According to PBEsol + Landauer transport, S at the Σ9 (221)[1-10] symmetric tilt grain boundary in fcc Cu (substituting for Cu, 5.21 solute atoms per nm²) (remark: the same calculation in r2SCAN missed its lab check on pure metals' clean boundaries) has a specific resistance added to the clean boundary's of 0.467 fΩ m², a specific resistance of 0.712 fΩ m², a mean electron reflection probability of 44.8 % and a Landauer conductance per area of 0.6289 ×10¹⁵ S/m².